DD-PBE0 on HSE06 geometries predicts that a lithium atom occupying a zirconium lattice site (LiZr) in monoclinic zirconia in P2_1/c (charge -2, spin 1/2, about C1 symmetry, nucleus: Zr with 7 O at 2.05 to 2.27 Å, 4.77 Å from the atom with the most spin) (remark: this charge is never the stable one) has a quadrupole coupling eQVzz/h of ⁹¹Zr of -25.7 MHz and a net spin on the atom (in its Voronoi cell) of 0.001 electrons.